DFT results

PBE gives merenskyite (PdTe<sub>2</sub>) (biaxially strained by +1.6% in the (0001) plane, cell otherwise fixed) a density of states within about 0.2 eV of the Fermi energy of 0.486 states/eV per atom, a mean Fermi velocity ⟨v<sub>F</sub>⟩ of 6.272 10⁵ m/s, a strain energy of 5.786 meV per atom and an average in-plane stress (tensile positive) of 2.194 GPa.
PBEsol gives AlSb (Cmcm) a density of states within about 0.2 eV of the Fermi energy of 0.327 states/eV per atom and a total energy per atom referenced to the zinc-blende (B3) structure of 128.2 meV per atom.